DFT results

clean GaN(10-10) surface, ordered monolayer of the phosphonic acid C4H11O3P (R-PO(OH)2 → RPO3H* + H*, R = butyl, H* on a surface anion), 2-molecule cell, 4.06 molecules/nm²
functional: BEEF-vdW on rev-vdW-DF2 geometries
remark: not checked against measurements; protons moved, so the layer isn't quite the equation's product
ΔE_rxn per molecule (vs uncoated surface + gas, negative if favourable): -4.18 eV

clean Al(111) single-crystal surface, ordered monolayer of the carboxylic acid C3H6O2 (R-COOH → RCOO* + ½ H2, R = ethyl), 2-molecule cell, 4.15 molecules/nm²
functional: r2SCAN+rVV10 on rev-vdW-DF2 geometries
remark: not checked against measurements; a thicker slab binds a little more weakly
ΔE_rxn per molecule (vs uncoated surface + gas, negative if favourable): -1.92 eV

clean wurtzite ZnO(10-10), ordered monolayer of the phosphonic acid C11H23O3P (R-PO(OH)2 → RPO3H* + H*, R = undec-10-enyl, H* on a surface anion), 2-molecule cell, 3.98 molecules/nm²
functional: rev-vdW-DF2
remark: not checked against measurements; a proton has passed between the heads, so the equation gives their average form
ΔE_rxn per molecule (vs uncoated surface + gas, negative if favourable): -3.64 eV
grafting energy per unit area from the vapour onto the ungrafted surface (negative = favourable): -14.5 eV/nm²